DFT results

Task: estimate the DFT (LDA) result for Co2AlGe2 (P-3m1) (remark: doubtful: it includes the strain energy of another functional's geometry).
Answer: ΔE_f -0.41 eV atom⁻¹

Q: What does MACE-MPA-0 (machine-learned potential) give for TaTi2Mo5 (P42/mmc)?
A: The ΔE_f is -0.12 eV atom⁻¹.

Q: What does vdW-DF-C09 give for CrRh (Cmmm) (remark: doubtful: it includes the strain energy of another functional's geometry)?
A: The ΔE_f is -0.05 eV atom⁻¹.

Q: What does AM05 give for Sn3Ge3Se2S2Te2 (Cm) (remark: doubtful: it includes the strain energy of another functional's geometry)?
A: The ΔE_f is -0.31 eV atom⁻¹.